Simulation summary

compound  space group  system  theory  result  lab value
La4FeGa3O12  P-1, #2  -  r²SCAN  calculated density 7.05 g/cm^3; energy above the convex hull of competing phases 8 meV per atom; atomization energy per atom 6.06 eV atom⁻¹  -
La3Pd3Sb4  I-43d, #220  -  r2SCAN+rVV10  calculated density 8.13 g/cm^3; energy above the convex hull of competing phases 34 meV per atom; atomization energy per atom 4.83 eV atom⁻¹; DOS(EF) 0.73 per eV per atom  -
Sc17InTe9S18  Imm2  -  HSEsol  calculated density 3.92 g/cm^3  -
In5Al3(BO3)8  R-3, #148  -  r²SCAN  calculated density 4.94 g/cm^3; energy above the convex hull of competing phases 15 meV per atom; atomization energy per atom 6.02 eV atom⁻¹  -
Ni3N  P6_322, #182  -  r²SCAN  calculated density 8.22 g/cm^3; energy above the convex hull of competing phases 31 meV per atom; atomization energy per atom 4.66 eV atom⁻¹; DOS(EF) 0.53 per eV per atom  Ni3N (hexagonal, P6322): density 7.66 g/cm³
Zr7Se8S6  P-3, #147  -  r2SCAN+rVV10  calculated density 4.67 g/cm^3; energy above the convex hull of competing phases 55 meV per atom; atomization energy per atom 5.50 eV atom⁻¹  -
Bi6NbO8Cl7  P2_1/m, #11  -  r2SCAN+D4  calculated density 6.93 g/cm^3; energy above the convex hull of competing phases 20 meV per atom  -
MgHfO3  Pna21  -  r²SCAN  calculated density 7.58 g/cm^3; energy above the convex hull of competing phases 73 meV per atom; atomization energy per atom 6.72 eV atom⁻¹  -
Ni3Ga2GeO8  P213  -  r2SCAN+U  calculated density 6.09 g/cm^3; energy above the convex hull of competing phases 20 meV per atom  -
KBaBiSnO6  F-43m, #216  -  r²SCAN  calculated density 6.95 g/cm^3; atomization energy per atom 4.38 eV atom⁻¹; DOS(EF) 0.11 per eV per atom  -
NbCu4In5  P4/mmm  -  r²SCAN  calculated density 8.39 g/cm^3; energy above the convex hull of competing phases 110 meV per atom; atomization energy per atom 3.37 eV atom⁻¹; DOS(EF) 0.32 per eV per atom  -
Al8UW11O48  P2, #3  -  r²SCAN  calculated density 5.14 g/cm^3; atomization energy per atom 6.41 eV atom⁻¹  -
Er3Ru2Ge2Si  Cmcm, #63  -  r²SCAN  calculated density 9.45 g/cm^3; DOS(EF) 0.40 per eV per atom  -
Cu2HgSnTe4  Pnma, #62  without spin polarization  r2SCAN+rVV10  calculated density 6.67 g/cm^3; atomization energy per atom 2.94 eV atom⁻¹  Cu2HgSnTe4 (tetragonal, I-42m): density 6.7539 g/cm³ (calculated from lattice parameters, X-ray diffraction)
CsSc3Te5  P21/m  -  r2SCAN+rVV10  calculated density 5.09 g/cm^3; energy above the convex hull of competing phases 11 meV per atom; atomization energy per atom 4.37 eV atom⁻¹  -
CaTa2O4  Pmm2, #25  -  r²SCAN  calculated density 8.84 g/cm^3; energy above the convex hull of competing phases 41 meV per atom; atomization energy per atom 7.06 eV atom⁻¹  -
Ti4AlB5  Cmcm, #63  -  DFT-LDA  calculated density 4.58 g/cm^3; energy above the convex hull of competing phases 22 meV per atom; DOS(EF) 0.32 per eV per atom  -
Sr3Cd2As2Se2  Pnnm  -  r2SCAN+rVV10  calculated density 5.22 g/cm^3; energy above the convex hull of competing phases 134 meV per atom; atomization energy per atom 3.59 eV atom⁻¹  -
Li6Zn3N4  P-3m1, #164  -  r²SCAN  calculated density 3.82 g/cm^3; energy above the convex hull of competing phases 26 meV per atom; atomization energy per atom 2.95 eV atom⁻¹  -
Mo13N24  R-3m  -  r2SCAN+rVV10  calculated density 7.52 g/cm^3; energy above the convex hull of competing phases 25 meV per atom; atomization energy per atom 5.70 eV atom⁻¹; DOS(EF) 0.05 per eV per atom  -
YOs2B2  Fddd, #70  -  r²SCAN  calculated density 11.20 g/cm^3; energy above the convex hull of competing phases -44 meV per atom; atomization energy per atom 7.09 eV atom⁻¹; DOS(EF) 0.30 per eV per atom  -
Li2ThTe3  Fddd, #70  -  r²SCAN  calculated density 5.80 g/cm^3; energy above the convex hull of competing phases -5 meV per atom; atomization energy per atom 3.96 eV atom⁻¹  -
BiTaSeS2  Pma2, #28  -  r2SCAN+D4  calculated density 8.01 g/cm^3; energy above the convex hull of competing phases 32 meV per atom; DOS(EF) 0.42 per eV per atom  -
Ba7Ti4O15  I4/mmm, #139  -  r2SCAN+rVV10  calculated density 6.08 g/cm^3; energy above the convex hull of competing phases 29 meV per atom; atomization energy per atom 6.35 eV atom⁻¹  -